{"compound": "Ti3AlN2 MAX phase", "system": "neutral aluminum vacancy (VAl), 48-atom host supercell", "method": "r2SCAN+rVV10", "near-Fermi-level density of states (DOS, window half-width ≈ 0.4 eV) [states/eV per atom]": 0.532}
{"compound": "LaMn2Al2C", "space_group": "P4/mmm", "system": "neutral La vacancy, 24-atom cell", "method": "LAK", "near-Fermi-level density of states (DOS, window half-width ≈ 0.4 eV) [states/eV per atom]": 0.493, "spin polarization around the Fermi energy [%]": 8.60, "largest local spin magnetic moment μ_spin [Bohr magnetons]": 2.900}
{"compound": "HfTaSe2Te2", "space_group": "C2/m", "system": "2D sheet, 1L nanosheet", "method": "r2SCAN+D3(BJ)", "average nearest-neighbor distance [Å]": 2.682, "thickness between the outermost atoms [Å]": 3.400, "cell parameter a [Å]": 3.713, "unit-cell edge length b [Å]": 6.449}
{"compound": "(100) lithium hexafluorogermanate surface", "space_group": "P42/mnm", "system": "slab thickness = 9.2 Å", "method": "r2SCAN", "CBM depth below vacuum [eV]": 4.28}